Computed values

compound & space group & case & theory & remark & result \\
\hline
amorphous InGaZnO_x (In/Ga/Zn molar ratio 2/1/2) & - & O atom (bonded to 1 In and 3 Zn; 3.98 Å from the defect) at interstitial H (charge -1; as H on metal; nearest metals Zn at 1.6 Å, In at 2.1 Å, Zn at 2.5 Å, Ga at 2.5 Å and Zn at 3.2 Å) & LAK on r2SCAN geometries & such values missed their lab check; a learned potential made the glass; usually not the lowest form at this charge; includes a lasting rearrangement of the glass & oxygen-17 quadrupolar coupling C_Q 1.79 MHz \\
cubic GaP & - & substitutional oxygen on the phosphorus site, total spin moment of 0 μB in the +1 charge state and 1 μB in the 0 charge state & DD-r2SCAN & this level is far from its measurements & total mass-weighted distortion ΔQ (+1/0) 3.60 amu^½ Å; max. atomic displacement, +1/0 0.40 Å \\
wurtzite Al$_{0.67}$Sc$_{0.33}$N containing 16.7 at.% yttrium relative to total cations & - & (0001) film, biaxial strain ε = +1%, one quasi-random cation arrangement in an Al$_{24}$Sc$_{16}$Y$_{8}$N$_{48}$ cell & r2SCAN & not checked against measurements & static dielectric constant perpendicular to c at fixed strain 10.85; static k value along c at fixed strain 16.85 \\
beta-Si$_{3}$N$_{4}$ & P6$_{3}$/m & vacancy-silicon pair (V$_{N}$–Si$_{N}$), first N site 3-coordinate by Si, mean 1.73 Å, second N site 3-coordinate by Si, mean 1.74 Å, spin-only moments 1 μB (charge +3) and 0 μB (charge +2) & HISS & the pair isn't bound at some charges; such values missed their lab check & emission linewidth at 0 K for electron capture by the +3 charge state 0.56 eV \\
3C-SiC & F$\bar{4}$3m & substitutional hafnium on the silicon site, neutral charge state, defect density 1×10²⁰ cm⁻³ & r2SCAN + T-matrix and Boltzmann transport & this method missed its lab check & defect contribution to the mean phonon scattering rate at 2 THz 4.3 ns⁻¹; defect contribution to the mean phonon scattering rate at 3 THz 120 ns⁻¹; defect contribution to the mean phonon scattering rate at 4 THz 680 ns⁻¹; defect contribution to the mean phonon scattering rate at 6 THz 91 ns⁻¹; defect contribution to the mean phonon scattering rate at 8 THz 85 ns⁻¹; defect contribution to the mean phonon scattering rate at 12 THz 67 ns⁻¹ \\
polar orthorhombic (Pca21) HfO2 with Sc on 6.25% of the cation sites, compensating vacancies on 1.56% of the O sites and uncompensated vacancies on 1.56% of the O sites & - & stress-free, one quasi-random Hf30Sc2O62 cell, uniform polarization reversal with oxygen crossing the cation planes, through Pbcm & HSE06 on r2SCAN+rVV10 geometries & not checked against measurements & energy barrier to polarisation reversal, ΔE$_{b}$ 196.7 meV per formula unit \\
CH3C(CH3)NCHCH adsorbed on Si-terminated NiSi2(111) & - & - & optB88-vdW//rev-vdW-DF2 & the same calculation in rev-vdW-DF2 missed its lab check & formation energy relative to CH$_{4}$(g), NH$_{3}$(g) and H$_{2}$(g) 4.73 eV \\
Ti(N(CH3)2) adsorbed on Si-terminated C49-TiSi2(021) (axes a < c < b) & - & - & rev-vdW-DF2 & - & total net Bader charge summed over the adsorbate atoms 0.89 e; adsorbate-induced work function change, one adsorbate per 1.36 nm² -0.56 eV; harmonic ν$_{max}$ of the adsorbate 2984 cm⁻¹ \\
amorphous InGaZnO_x (In/Ga/Zn molar ratio 1/4/1) & - & H on metal at an O vacancy holding one H (charge -1; with two electrons trapped on metals) & HSE06 on r2SCAN geometries & such values missed their lab check, which had only other elements; a learned potential made the glass; some sites may ionize in a larger cell; some sites include a lasting rearrangement of the glass; most sites are probably less stable than at charge +1 & average absolute value of C_Q(²H) across 6 sites 0.076 MHz; lowest absolute value of C_Q(²H) across 6 sites 0.060 MHz; maximum magnitude of the ²H quadrupolar coupling constant C_Q over 6 sites 0.087 MHz; ²H C_Q magnitude std. dev. (1σ, 6 sites) 0.009 MHz \\
B1-phase GaN with In occupying 16.7% of cation sites & - & fully relaxed, single Ga$_{40}$In$_{8}$N$_{48}$ SQS & r2SCAN & the same calculation in r2SCAN+rVV10 missed its lab check & relative energy with respect to the wurtzite phase 876.7 meV per formula unit \\
interstitial Ir atom in amorphous hydrogenated silicon carbonitride, a-SiCN:H, containing 39 at.% H & - & q = -1, midgap Fermi level, mean over the most stable site in each supercell & HSE06 on r2SCAN geometries & not checked against measurements; the glass is a bond-switching model & solution energy relative to an isolated Ir atom -4.51 eV \\
elementary step SiBr$_{3}$I* + * → SiBr$_{3}$* + I* on tetragonal WSi$_{2}$(112) with Si termination & - & - & rev-vdW-DF2 & this method missed its lab check & transition-state energy relative to the gas-phase reactant -0.77 eV \\